First-principles data

Q: What does hybrid DFT (HSE06) give for Ga substituting for Au in AuCu (Pmma) (1 in 16)?
A: The N(E) within ~0.4 eV of EF is 0.236 states/eV per atom.

Q: What does r²SCAN+rVV10 give for Cu4Al7NiO16 (#10) (large pair separation) (remark: doubtful)?
A: The N(E) within ~0.4 eV of EF is 0.295 states/eV per atom, the DOS spin polarization near EF is -93.76 %, the total magnetization of the cell is 6 μ_B and the maximum local spin moment is 0.661 μ_B.

Task: estimate the DFT (r2SCAN) result for an Au_Ru center (site 4 of 4) in TaNbRu4Rh2 (#25) (1 of 16 replaced).
Answer: N(E) within ~0.4 eV of EF 0.837 states/eV per atom

Q: What does optB88-vdW give for G-phase Ti6Co7Al16?
A: The N(E) within ~0.4 eV of EF is 0.744 states/eV per atom.

Task: estimate the r²SCAN+SOC result for a neutral La_Ca center in CaLaRh2 (#123) (32 atoms per supercell).
Answer: N(E) within ~0.4 eV of EF 0.429 states/eV per atom

Q: What does vdW-DF3-opt2 give for a neutral Ir_Cu center in Ir7Cu (#225) (32 atoms per supercell)?
A: The N(E) within ~0.4 eV of EF is 1.036 states/eV per atom.

Q: What does r²SCAN-L give for a neutral Pt vacancy in MgPtPdAg (Pmmm) (32-atom cell)?
A: The N(E) within ~0.4 eV of EF is 0.370 states/eV per atom.

Q: What does WC give for Sc3Rh (#62)?
A: The N(E) within ~0.4 eV of EF is 1.061 states/eV per atom.

Q: What does BEEF-vdW give for Ba substituting for Sr in SrPdSn3 (I4mm) (1 in 5)?
A: The N(E) within ~0.4 eV of EF is 0.336 states/eV per atom.

Task: estimate the hybrid DFT (HSE06) result for a neutral Au_Rh center (11-fold site) in Ti3Rh4Au (#166) (32 atoms per supercell).
Answer: N(E) within ~0.4 eV of EF 0.515 states/eV per atom

Task: estimate the DFT (LDA) result for UOs2 (P63/mmc).
Answer: N(E) within ~0.4 eV of EF 1.779 states/eV per atom

Q: What does HSE12s give for HfSnS2Te2 (#8)?
A: The N(E) within ~0.4 eV of EF is 0.208 states/eV per atom.

Q: What does DFT (LDA) give for Ni6BSi2 (P31m)?
A: The N(E) within ~0.4 eV of EF is 0.490 states/eV per atom.

Q: What does DFT (r2SCAN) give for a neutral H vacancy in Hf2PdH2 (I4/mmm) (25-atom cell)?
A: The N(E) within ~0.4 eV of EF is 0.593 states/eV per atom.

Task: estimate the MS1 result for W substituting for Cr in CrCo3 (Pm-3m) (1 in 8) (remark: doubtful).
Answer: N(E) within ~0.4 eV of EF 0.778 states/eV per atom, DOS spin polarization near EF -18.79 %, total magnetization of the cell 28.79 μ_B and maximum local spin moment 2.285 μ_B

Task: estimate the HSE12s result for a neutral Cu_i center in AgCu8Se6 (#148) (30 atoms per supercell).
Answer: N(E) within ~0.4 eV of EF 0.378 states/eV per atom